{"compound": "SrMgCu10", "space_group": "Pmmm", "system": "neutral Cu vacancy (site 2 of 5), 24-atom cell", "method": "DFT-r2SCAN", "mean density of states in a window of roughly ±0.4 eV centred on E_F [states/eV per atom]": 0.328}
{"compound": "B3Ga4P7", "space_group": "Cm", "system": "neutral point defect V_P (site 6 of 7), 42-atom host supercell, chemical potentials taken from the elemental phases", "method": "DFT-HSE06", "remark": "doubtful: it includes the strain energy of another functional's geometry", "ΔE_f [eV]": 3.01}
{"compound": "Pd2AgZn6", "space_group": "P-62m", "system": "(10-10) surface, 19.2 Å film", "method": "vdW-DF-C09", "mean density of states in a window of roughly ±0.2 eV centred on E_F [states/eV per atom]": 0.319}
{"compound": "IrNiCu2", "space_group": "P4mm", "method": "PBEsol+SOC", "mean density of states in a window of roughly ±0.2 eV centred on E_F [states/eV per atom]": 0.994}
{"compound": "Pb5SnS3Se3", "space_group": "P3m1", "system": "N substituting for S (site 1 of 3), 1 in 9", "method": "M06-SX", "remark": "doubtful", "total magnetic moment per cell [μ_B]": 0.498, "max. atomic spin moment m_s [μ_B]": 0.038}
{"compound": "(010)-oriented ordered Cs0.5K0.5C surface", "space_group": "Pnma", "system": "film 8.8 angstroms in thickness", "method": "DFT-r2SCAN", "electron affinity χ [eV]": 0.57}
{"compound": "AgF6Na", "space_group": "R-3", "system": "neutral point defect V_Na, cell size N_atoms = 32", "method": "B3LYP", "theoretical widest gap in the density of states around E_F [eV]": 2.797, "theoretical HOMO-LUMO energy gap ΔE_HL [eV]": 0.000, "total magnetic moment per cell [μ_B]": 1, "max. atomic spin moment m_s [μ_B]": 0.119}
{"compound": "OZr3", "space_group": "R-3c", "system": "point defect Nb_Zr, 1-in-24 replacement", "method": "DFT-HSE06", "mean density of states in a window of roughly ±0.4 eV centred on E_F [states/eV per atom]": 0.374}
{"compound": "theta-aluminum oxide", "system": "point defect Re_Al (4-fold site), dopant: Re, 4.17%", "method": "DFT-PBEsol", "total magnetic moment per cell [μ_B]": 2, "max. atomic spin moment m_s [μ_B]": 1.025}
{"compound": "ordered Hf0.5Zr0.5S1.75Te0.25", "space_group": "Pm", "system": "point defect Ta_Zr (next to 4 S and 2 Te), 1-in-4 replacement", "method": "DFT (LDA)", "mean density of states in a window of roughly ±0.4 eV centred on E_F [states/eV per atom]": 0.269}
{"compound": "Hf2ZrIrN", "space_group": "Cmcm", "system": "Sn substituting for Ir, 1 in 6", "method": "DFT-HSE06", "ΔE_sub [eV]": 2.17}
{"compound": "H6MnNaRb2", "space_group": "P-3m1", "method": "DFT-r2SCAN", "ΔH_f [eV atom⁻¹]": -0.22}